Calculated properties

Task: estimate the r2SCAN ΔSCF on r2SCAN+rVV10 geometries result for a C atom (in C13H17HfO; bonded to 3 C and Hf; one of 2 alike) of the adsorbed product of the step Si-H* + Hf(MeCp)2Me(OMe) → Si-Hf(MeCp)2(OMe)* + CH4 on H–Si(100)(2×1) with one Si–H bond per dimer atom (surface concentration Γ = 0.85 nm⁻²) (remark: not checked against measurements; the product may have lower forms).
Answer: core-level C 1s binding-energy shift (relative to C bonded to 3 C and Hf in gaseous Hf(MeCp)2Me(OMe)) -0.24 eV, initial-state part of the C 1s shift (relative to C bonded to 3 C and Hf in gaseous Hf(MeCp)2Me(OMe)) 1.06 eV and final-state (screening) part of the C 1s shift (relative to C bonded to 3 C and Hf in gaseous Hf(MeCp)2Me(OMe)) -1.30 eV

Task: estimate the r2SCAN ΔSCF on r2SCAN+rVV10 geometries result for a C atom (in C2H6N; bonded to 3 H and N; C-N 1.45 Å) of reacted SiMe2(NMe2)2 (split into C4H12NSi (on Hf and O) and C2H6N (on Hf)) on pristine (-111) facet of m-HfO2 (surface concentration Γ = 0.76 nm⁻²) (remark: not checked against measurements; other products may be lower).
Answer: core-level C 1s binding-energy shift (relative to C bonded to 3 H and N in gaseous SiMe2(NMe2)2) -0.57 eV, initial-state part of the C 1s shift (relative to C bonded to 3 H and N in gaseous SiMe2(NMe2)2) 0.85 eV and final-state (screening) part of the C 1s shift (relative to C bonded to 3 H and N in gaseous SiMe2(NMe2)2) -1.42 eV

Q: What does PBEsol ΔSCF on r2SCAN+rVV10 geometries give for a C atom (in C5H7O2; bonded to 3 H and C; C-C 1.48 Å) of reacted acetylacetone (enol) (split into C5H7O2 (on Si) and H (on O)) on dehydrated amorphous SiO2 with strained, exposed Si sites and 1.4 free OH/nm² (surface concentration Γ = 0.69 nm⁻²) (remark: not checked against measurements; one small patch, and a learned potential made the glass; the surface is metastable, as it has a lower form; other products may be lower)?
A: The core-level C 1s binding-energy shift (relative to C bonded to 3 H and C in gaseous Hacac, 1.49 Å from its heavy neighbour) is 0.53 eV.

Q: What does PBEsol ΔSCF on r2SCAN+rVV10 geometries give for a C atom (in C4H10AlO; bonded to H, O and 2 C) of reacted AlMe2(OiPr) (split into C4H10AlO (on Mo and O) and CH3 (on Mo)) on half-monolayer (2×1) phase of O in triply coordinated sites on Mo(110) (surface concentration Γ = 0.89 nm⁻²) (remark: not checked against measurements; other products may be lower)?
A: The core-level C 1s binding-energy shift (relative to C bonded to H, O and 2 C in gaseous AlMe2(OiPr), after adding the adsorbate-free surface's work function) is -0.37 eV.

Q: What does r2SCAN ΔSCF on r2SCAN+rVV10 geometries give for a C atom (bonded to 3 H and Al; C-Al 2.00 Å; one of 2 alike) of intact adsorbed AlMe3 on amorphous InGaZnO4 with 6.9 OH per nm² (coverage 0.86 per nm²) (remark: not checked against measurements; one small patch, and a learned potential made the glass; the surface is metastable, as it has a lower form; at best metastable, as a reacted form is lower)?
A: The core-level C 1s binding-energy shift (relative to C bonded to 3 H and Al in gaseous AlMe3) is -1.59 eV, the initial-state part of the C 1s shift (relative to C bonded to 3 H and Al in gaseous AlMe3) is -0.50 eV and the final-state (screening) part of the C 1s shift (relative to C bonded to 3 H and Al in gaseous AlMe3) is -1.09 eV.

Q: What does r2SCAN ΔSCF on r2SCAN+rVV10 geometries give for a C atom (bonded to H, 2 C and Ni, and to Ru of the surface; one of 2 alike) of intact adsorbed NiCp2 on RuAl(110) (clean surface) (surface concentration Γ = 1.00 nm⁻²) (remark: not checked against measurements; partly dissociated, with a bond stretched by over 18%)?
A: The core-level C 1s binding-energy shift (relative to C bonded to 4 H in gaseous CH4, after adding the adsorbate-free surface's work function) is -1.87 eV, the initial-state part of the C 1s shift (relative to C bonded to 4 H in gaseous CH4, after adding the adsorbate-free surface's work function) is 2.20 eV and the final-state (screening) part of the C 1s shift (relative to C bonded to 4 H in gaseous CH4, after adding the adsorbate-free surface's work function) is -4.07 eV.

Q: What does r2SCAN ΔSCF give for a Ga–C defect pair (Ga_Al–C_O) in α-Al2O3 (charge -2, atom: C with 1 Ga at 1.86 Å and 4 Al at 1.88 to 2.01 Å, part of the defect) (remark: such values missed their lab check; less sure, as charge may have moved towards the hole)?
A: The core-level C 1s binding-energy shift (relative to C on Al's site at charge +1) is -12.32 eV and the final-state (screening) part of the C 1s shift (relative to C on Al's site at charge +1) is -0.71 eV.

Q: What does PBEsol ΔSCF on r2SCAN+rVV10 geometries give for a C atom (bonded to O, and to 3 Rh of the surface) of intact adsorbed CO on Rh(111) (clean surface) (surface concentration Γ = 1.01 nm⁻²) (remark: not checked against measurements)?
A: The core-level C 1s binding-energy shift (relative to C bonded to O in gaseous CO, after adding the adsorbate-free surface's work function) is -5.72 eV.

Q: What does RPBE ΔSCF on r2SCAN+rVV10 geometries give for a C atom (bonded to 3 H and C) of intact adsorbed acetic acid on clean CoSi2(111) surface with Si–Co–Si trilayer termination (surface concentration Γ = 0.91 nm⁻²) (remark: not checked against measurements; at best metastable, as a reacted form is lower; the hole is probably overscreened in this small cell; a charge-transfer final state, so the main line may lie higher)?
A: The core-level C 1s binding-energy shift (relative to C bonded to 3 H and C in gaseous AcOH, after adding the adsorbate-free surface's work function) is -0.29 eV.

Q: What does RPBE ΔSCF on r2SCAN+rVV10 geometries give for a C atom (bonded to H, 2 C and Zr; one of 5 alike) of intact adsorbed ZrCp(NMe2)3 on Ru(0001) (clean surface) (surface concentration Γ = 0.99 nm⁻²) (remark: not checked against measurements; the hole is probably overscreened in this small cell; a charge-transfer final state, so the main line may lie higher)?
A: The core-level C 1s binding-energy shift (relative to C bonded to H, 2 C and Zr in gaseous ZrCp(NMe2)3, after adding the adsorbate-free surface's work function) is 0.20 eV.

Q: What does PBEsol ΔSCF on r2SCAN+rVV10 geometries give for a C atom (bonded to H and 2 C, and to Ir of the surface; C-C 1.49 to 1.54 Å, C-surface Ir 2.10 Å) of intact adsorbed pyrrole on Ir(111)-(2×2)-O (θ = 1/4, fcc sites) (surface concentration Γ = 0.98 nm⁻²) (remark: not checked against measurements; a bond of the surface opens)?
A: The core-level C 1s binding-energy shift (relative to C bonded to H and 2 C in gaseous pyrrole, after adding the adsorbate-free surface's work function) is -0.44 eV.

Q: What does RPBE ΔSCF on r2SCAN+rVV10 geometries give for a C atom (in C2H6N; bonded to 3 H and N; one of 2 alike) of reacted Sn(NMe2)4 (split into C6H18N3Sn (on Ti) and C2H6N (on Ti)) on TiN(100) (clean surface) (surface concentration Γ = 0.86 nm⁻²) (remark: not checked against measurements; other products may be lower)?
A: The core-level C 1s binding-energy shift (relative to C bonded to 3 H and N in gaseous Sn(NMe2)4, after adding the adsorbate-free surface's work function) is -2.38 eV.

Task: estimate the r2SCAN ΔSCF on r2SCAN+rVV10 geometries result for a C atom (in CH3; bonded to 3 H, and to 3 W of the surface) of the adsorbed product of the step SiMe3* → SiMe2* + Me* (earlier: SiMe3(NMe2) dissociates at its bond to NMe2) on W(110) (clean surface) (surface concentration Γ = 0.88 nm⁻²) (remark: not checked against measurements; the product may have lower forms).
Answer: core-level C 1s binding-energy shift (relative to C bonded to 3 H and Si in gaseous SiMe3(NMe2), after adding the adsorbate-free surface's work function) -0.25 eV, initial-state part of the C 1s shift (relative to C bonded to 3 H and Si in gaseous SiMe3(NMe2), after adding the adsorbate-free surface's work function) 2.95 eV and final-state (screening) part of the C 1s shift (relative to C bonded to 3 H and Si in gaseous SiMe3(NMe2), after adding the adsorbate-free surface's work function) -3.20 eV

Task: estimate the HSE06 ΔSCF result for a C atom (bonded to 2 H at 1.08 to 1.10 Å and 2 Si at 1.94 to 1.98 Å; bonded to the added H; 0.7 Å into the amorphous SiO2 from the interface at the Si face (0001) of 4H-SiC) at interstitial H (charge +1; 1.6 Å into the amorphous SiO2 from the interface at the Si face (0001) of 4H-SiC) in a stack of nitrided SiO2 on the polar faces of 4H-SiC (remark: atoms' shifts narrowly missed their lab check; one small model of the interface).
Answer: core-level C 1s binding-energy shift (relative to the same atom without the defect) 0.41 eV

Task: estimate the r2SCAN ΔSCF on r2SCAN+rVV10 geometries result for a C atom (in C5H13O2Si; bonded to 3 H and C) of the adsorbed product of the step N-H* + Si(nPr)(OMe)3 → N-Si(nPr)(OMe)2* + MeOH on β-Si3N4(0001) termination carrying 6.0 NH2 + 6.0 NH per nm² (surface concentration Γ = 0.67 nm⁻²) (remark: not checked against measurements; the product may have lower forms).
Answer: core-level C 1s binding-energy shift (relative to C bonded to 3 H and C in gaseous Si(nPr)(OMe)3) -1.02 eV, initial-state part of the C 1s shift (relative to C bonded to 3 H and C in gaseous Si(nPr)(OMe)3) -0.22 eV and final-state (screening) part of the C 1s shift (relative to C bonded to 3 H and C in gaseous Si(nPr)(OMe)3) -0.80 eV

Q: What does r2SCAN ΔSCF give for substitutional S (S_C) in diamond (C) (charge 0, atom: C with 3 C at 1.44 to 1.55 Å and 1 S at 1.71 Å, 1.7 Å from the defect) (remark: such values missed their lab check)?
A: The core-level C 1s binding-energy shift (relative to the perfect crystal) is -1.45 eV, the initial-state part of the C 1s shift (relative to the perfect crystal) is -0.88 eV and the final-state (screening) part of the C 1s shift (relative to the perfect crystal) is -0.57 eV.